Task: estimate the r2SCAN result for a Fe atom occupying an Al lattice site in zinc-blende AlAs (space group No. 216) (charge state -1, 4 unpaired electrons).
Answer: off-centre shift of iron relative to the lattice site 0.00 Å

Q: What does r2SCAN give for a Fe atom occupying a Si lattice site in 3C-SiC (space group No. 216) (charge state -1, 5 unpaired electrons)?
A: The off-centre shift of iron relative to the lattice site is 0.00 Å.

Q: What does r2SCAN give for a Fe atom occupying an Al lattice site in wurtzite AlN (charge state 0, 5 unpaired spins)?
A: The off-centre shift of iron relative to the lattice site is 0.00 Å.

Q: What does r2SCAN give for a Fe atom occupying a Ga lattice site in alpha-Ga2O3 (space group No. 167) (charge state 0, 5 unpaired spins)?
A: The off-centre shift of iron relative to the lattice site is 0.03 Å.

Q: What does r2SCAN give for a Fe atom occupying a Zn lattice site in ZnInGaO4 (space group No. 160) (modeled as ordered, net defect charge +1 e, N↑ − N↓ = 5)?
A: The off-centre shift of iron relative to the lattice site is 0.04 Å.